First-principles data

KV3O6 (P-1) by r²SCAN+U → mean atomic volume 14.3 Å³/atom
monoclinic Sn2P2S6 (C2/c, No. 15) by r²SCAN+rVV10 → ρ 3.25 g/cm3, decomposition energy ΔEd (compound minus competing phases) 21 meV/atom, cohesion energy 3.66 eV per atom [experiment: Sn2P2S6 (monoclinic, Pc): density 3.574 g/cm³ (single crystal, calculated from X-ray cell)]